Computed values

## α-Al₂O₃, tungsten interstitial (Wᵢ), μ_tot(q = +1) = 1 μB, μ_tot(q = 0) = 0 μB
HISS results
remark: such values missed their lab check
structural relaxation energy of the q = +1 state from the atomic positions of the q = 0 state: 1.15 eV
Huang–Rhys S of the final charge state +1 after a vertical transition at the geometry of charge state 0: 13
accepting-mode phonon energy ħΩ for charge state +1, along the +1/0 configuration coordinate: 79 meV
structural relaxation energy of the q = 0 state from the atomic positions of the q = +1 state: 1.13 eV
Huang–Rhys S of the final charge state 0 after a vertical transition at the geometry of charge state +1: 13
accepting-mode phonon energy ħΩ for charge state 0, along the +1/0 configuration coordinate: 78 meV

## 4H-SiC in P6₃mc, #186, magnesium–hydrogen complex (Mg_{Si}–Hᵢ), quasi-cubic Si site, spin moment 1 μB in charge state 0 and 0 μB in charge state -1
HISS results
remark: such values missed their lab check
structural relaxation energy of the q = 0 state from the atomic positions of the q = -1 state: 0.42 eV
Huang–Rhys S of the final charge state 0 after a vertical transition at the geometry of charge state -1: 6.2
accepting-mode phonon energy ħΩ for charge state 0, along the 0/-1 configuration coordinate: 60 meV
structural relaxation energy of the q = -1 state from the atomic positions of the q = 0 state: 0.48 eV
Huang–Rhys S of the final charge state -1 after a vertical transition at the geometry of charge state 0: 6.8
accepting-mode phonon energy ħΩ for charge state -1, along the 0/-1 configuration coordinate: 64 meV

## monoclinic HfO₂ in P2₁/c, #14, tungsten interstitial (Wᵢ), μ_tot(q = 0) = 0 μB, μ_tot(q = -1) = 1 μB
DD-r2SCAN results
remark: the spin is unsure; a lower electronic state was found; such values missed their lab check
structural relaxation energy of the q = 0 state from the atomic positions of the q = -1 state: 1.07 eV
Huang–Rhys S of the final charge state 0 after a vertical transition at the geometry of charge state -1: 37
accepting-mode phonon energy ħΩ for charge state 0, along the 0/-1 configuration coordinate: 23 meV
accepting-mode phonon energy ħΩ for charge state -1, along the 0/-1 configuration coordinate: 22 meV

## diamond cubic Si in Fd-3m, Ga on Si's site next to Zn on Si's site, net spin 1 μB at charge 0 and 0 μB at charge -1
HSE06 results
remark: such values missed their lab check
structural relaxation energy of the q = 0 state from the atomic positions of the q = -1 state: 0.05 eV
Huang–Rhys S of the final charge state 0 after a vertical transition at the geometry of charge state -1: 2.3
accepting-mode phonon energy ħΩ for charge state 0, along the 0/-1 configuration coordinate: 22 meV
structural relaxation energy of the q = -1 state from the atomic positions of the q = 0 state: 0.09 eV
Huang–Rhys S of the final charge state -1 after a vertical transition at the geometry of charge state 0: 3.4
accepting-mode phonon energy ħΩ for charge state -1, along the 0/-1 configuration coordinate: 26 meV

## w-AlN, rhenium substitutional on aluminum (ReAl), μ_tot(q = +1) = 1 μB, μ_tot(q = 0) = 0 μB
DD-r2SCAN results
remark: such values missed their lab check
structural relaxation energy of the q = +1 state from the atomic positions of the q = 0 state: 0.76 eV
Huang–Rhys S of the final charge state +1 after a vertical transition at the geometry of charge state 0: 18
accepting-mode phonon energy ħΩ for charge state +1, along the +1/0 configuration coordinate: 35 meV
structural relaxation energy of the q = 0 state from the atomic positions of the q = +1 state: 0.74 eV
Huang–Rhys S of the final charge state 0 after a vertical transition at the geometry of charge state +1: 17
accepting-mode phonon energy ħΩ for charge state 0, along the +1/0 configuration coordinate: 35 meV

## β-Ga₂O₃ in C2/m, #12, selenium substitutional on oxygen (SeO), on O bonded to 3 Ga at 1.91 Å on average, magnetization 0 μB per cell at charge +2 and 1 μB per cell at charge +1
DD-r2SCAN results
remark: a lower electronic state was found; one charge is never the lowest (negative U); such values missed their lab check
structural relaxation energy of the q = +2 state from the atomic positions of the q = +1 state: 2.54 eV
structural relaxation energy of the q = +1 state from the atomic positions of the q = +2 state: 2.45 eV